Simulation summary

amorphous SiO2 with 4.1 OH/nm², band of the symmetric C-H stretch of CH3 bonded to C (one mode per cell) at the reacting site after the step O-H* + Si(nPr)(OMe)3 → O-Si(nPr)(OMe)2* + MeOH, 1.5 nm² cell
functional: rev-vdW-DF2
remark: such values missed their lab check in r2SCAN+rVV10; one small patch, and a learned potential made the glass; the product may have lower forms
vibrational frequency in the harmonic approximation: 2936 1/cm

p(2×2) buckled-dimer reconstruction of clean Si(100), band of the Mo-O stretch of O bonded to Mo (one mode per cell) at the reacting site after the step MoO2Cl2 → MoO2Cl* + Cl*, 1.2 nm² cell
functional: rev-vdW-DF2
remark: the product may have lower forms
vibrational frequency in the harmonic approximation: 992 1/cm